Simulation summary

When the recoil ejection of Hf from the surface of bare a-HfO2 (kick along the outward normal to the Hf atom, which has 5 Hf-O bonds to the surface and lies 1.85 Å below the highest atom, 1.19 nm² cell at 0 K, one trajectory after a recoil of 19.41 eV, the departing fragment being the kicked atoms with any ligands that hung on them, less any that have broken away) is calculated with r2SCAN molecular dynamics (remark: may be off, as the trajectory didn't conserve energy well; a learned potential made the glass), the rise of the departing fragment (at 13.03 fs) is 0.58 Å, the rise of the departing fragment (at 23.82 fs) is 1.03 Å, the rise of the departing fragment (at 38.51 fs) is 1.56 Å, the rise of the departing fragment (at 54.97 fs) is 2.06 Å, the rise of the departing fragment (at 72.49 fs) is 2.50 Å and the rise of the departing fragment (at 98.27 fs) is 3.00 Å.
When the recoil ejection of ZnCl from the surface of a-InGaZnO4, initially bare, after adding HCl at 7.7 nm⁻² (5.208 eV recoil along the outward surface normal applied to ZnCl as a unit, bridging ligands included, 1 Zn-O, 2 Zn-Cl and 1 Cl-Zn surface bonds, Zn 0.91 Å beneath the topmost atom, 1.16 nm² supercell, T = 0 K, single MD trajectory, fragment taken as the kicked atoms with any ligands carried along, less any that detached) is calculated with r2SCAN molecular dynamics (remark: may be off, as the trajectory didn't conserve energy well; a learned potential made the glass), the rise of the departing fragment (at 17.8 fs) is 0.54 Å, the rise of the departing fragment (at 35.8 fs) is 1.01 Å, the rise of the departing fragment (at 59.8 fs) is 1.53 Å, the rise of the departing fragment (at 89.8 fs) is 2.01 Å, the rise of the departing fragment (at 130.3 fs) is 2.52 Å and the rise of the departing fragment (at 173.8 fs) is 3.01 Å.